chalcopyrite zinc germanium nitride by DFT-HSE06 → theoretical bandgap 3.0 eV; vs expt.: ZnGeN2 (Pna21): band gap 3.4 eV (direct)
Cs<sub>3</sub>Na<sub>2</sub>O<sub>18</sub>Ti<sub>8</sub> in Cm by DFT-r2SCAN → shear modulus μ 26 GPa, E 67 GPa
Rb2LuScO4 in C2/m by DFT-HSE06 → theoretical min. direct gap 5.00 eV
Ac<sub>3</sub>O<sub>4</sub> in P-3m1 by DFT-PBEsol → mean atomic volume 20 Å^3/atom
TaCo4Al3 in I4/mmm, (100) surface by DFT-r2SCAN → work function Φ 4.7 eV
O<sub>10</sub>S<sub>2</sub>Sr<sub>6</sub>Zr<sub>3</sub> (100) surface in P2<sub>1</sub>/c by DFT-r2SCAN → surface energy per unit area 0.4 J/m^2
orthorhombic perovskite LuNdO<sub>3</sub> by DFT-r2SCAN → static ε<sub>r</sub> 27
Pt<sub>6</sub>SnTi in R-3m by DFT-r2SCAN → shear modulus μ 81 GPa, E 219 GPa
Ca<sub>2</sub>Ge<sub>4</sub>Zr<sub>3</sub> in P4<sub>1</sub>2<sub>1</sub>2 by DFT-r2SCAN → mean atomic volume 22 Å^3/atom
P<sub>3</sub>Pd<sub>4</sub>Zr<sub>3</sub> (201) surface in Pnma, different surface termination by DFT-r2SCAN → surface energy per unit area 1.8 J/m^2
Cu<sub>2</sub>HfO<sub>4</sub> in I4<sub>1</sub>/a by r2SCAN+U (remark: the magnetic order is undecided) → maximum local moment m<sub>max</sub> 0.64 Bohr magnetons, saturation magnetization 0.00 T, magnetic energy difference ΔE = E<sub>other</sub> − E<sub>FM</sub> (lowest-energy other order) 0.0 meV per magnetic atom
Ge<sub>2</sub>Hf<sub>4</sub>N<sub>3</sub> (10-10) surface in P-3m1 by DFT-r2SCAN → work function Φ 3.6 eV
K<sub>4</sub>Se<sub>6</sub>Zr<sub>3</sub> in R-3m, compare: mixture by RPBE → volume V from the Hammer–Hansen–Nørskov functional (RPBE) 29.38 Å^3/atom, RPBE enthalpy of formation ΔH<sub>f</sub> at 0 K -1.148 eV per atom
CaYSi2Te6 in R3 by r2SCAN+rVV10 → shear modulus μ 8 GPa, E 22 GPa
ClO<sub>3</sub>Sn<sub>2</sub>Y in P4/nmm by r2SCAN+rVV10 → bulk modulus K 55 GPa
Cs4Rb8Cu12V7SbO32 in R3m, (11-20) surface by DFT-r2SCAN → surface energy per unit area 0.8 J/m^2